We ran r2SCAN+rVV10 on Hf0.5Zr0.5O2 in the tetragonal P42/nmc phase with 12.5% tin substitution on the cation sublattice (stress-free, one quasi-random Hf14Zr14Sn4O64 cell) (remark: not checked against measurements) and found that its average high-frequency dielectric constant ε∞ is 4.83.
When tetragonal (P42/nmc) Hf0.5Zr0.5O2 with Lu on 6.25% of the cation sites and compensating vacancies on 1.56% of the O sites (clamped to the polar phase's (111) plane at -2% biaxial strain, in its own lowest orientation, one quasi-random Hf15Zr15Lu2O63 cell) is calculated with PBEsol (remark: not checked against measurements; the tetragonal cell is distorted, and is tetragonal only on average), the average high-frequency dielectric constant ε∞ is 5.26.
When t-ZrO2:Ba (P42/nmc) with 6.25% Ba on the cation sublattice and 3.12% charge-compensating V_O on the O sublattice (clamped to the polar phase's (001) plane at -2% biaxial strain, in its own lowest orientation, one quasi-random Zr30Ba2O62 cell) is calculated with PBEsol (remark: not checked against measurements; the tetragonal cell is distorted, and is tetragonal only on average), the average high-frequency dielectric constant ε∞ is 5.45.
We ran LDA on t-HfO2:La (P42/nmc) with 6.25% La on the cation sublattice and 1.56% charge-compensating V_O on the O sublattice (clamped to the polar phase's (001) plane at -3% biaxial strain, in its own lowest orientation, one quasi-random Hf30La2O63 cell) (remark: not checked against measurements; the tetragonal cell is distorted, and is tetragonal only on average) and found that its average high-frequency dielectric constant ε∞ is 5.20.
When monoclinic (P21/c) Hf0.5Zr0.5O2 with S on 3.12% of the anion sites (stress-free, one quasi-random Hf16Zr16O62S2 cell) is calculated with r2SCAN+rVV10 (remark: not checked against measurements), the average high-frequency dielectric constant ε∞ is 4.99.
When monoclinic (P21/c) ZrO2 with Y on 12.5% of the cation sites and W on 6.25% of the cation sites (stress-free, one quasi-random Zr26Y4W2O64 cell) is calculated with PBEsol (remark: not checked against measurements), the average high-frequency dielectric constant ε∞ is 5.34.
When tetragonal (P42/nmc) ZrO2 with Ga on 6.25% of the cation sites and F on 3.12% of the anion sites (stress-free, one quasi-random Zr30Ga2O62F2 cell) is calculated with r²SCAN (remark: not checked against measurements), the average high-frequency dielectric constant ε∞ is 4.89.
We ran LDA on t-ZrO2:Zn (P42/nmc) with 3.12% Zn on the cation sublattice and 1.56% charge-compensating V_O on the O sublattice (clamped to the polar phase's (111) plane at +2% biaxial strain, in its own lowest orientation, one quasi-random Zr31ZnO63 cell) (remark: not checked against measurements; the tetragonal cell is distorted, and is tetragonal only on average) and found that its average high-frequency dielectric constant ε∞ is 5.46.
When the P21/c monoclinic phase of Hf0.5Zr0.5O2 with Be dopants at 9.38% of cation sites and charge-neutralizing O vacancies at 4.69% of sites (stress-free, one quasi-random Zr15Hf14Be3O61 cell) is calculated with r2SCAN+rVV10 (remark: not checked against measurements), the average high-frequency dielectric constant ε∞ is 4.48.
When monoclinic (P21/c) ZrO2 with Si on 6.25% of the cation sites and Sn on 6.25% of the cation sites (stress-free, one quasi-random Zr28Si2Sn2O64 cell) is calculated with HSE06 (remark: not checked against measurements; a more distorted form of the stress-free monoclinic phase is lower), the average high-frequency dielectric constant ε∞ is 4.41.
When t-HfO2:Gd (P42/nmc) with 6.25% Gd on the cation sublattice and 1.56% charge-compensating V_O on the O sublattice (clamped to the polar phase's (001) plane at -1% biaxial strain, in its own lowest orientation, one quasi-random Hf30Gd2O63 cell) is calculated with r²SCAN (remark: not checked against measurements; the tetragonal cell is distorted, and is tetragonal only on average), the average high-frequency dielectric constant ε∞ is 4.66.
We ran PBEsol on ZrO2 in the tetragonal P42/nmc phase with 6.25% silicon substitution on the cation sublattice (clamped to the polar phase's (001) plane at 0% biaxial strain, in its own lowest orientation, one quasi-random Zr30Si2O64 cell) (remark: not checked against measurements; the tetragonal cell is distorted, and is tetragonal only on average) and found that its average high-frequency dielectric constant ε∞ is 5.36.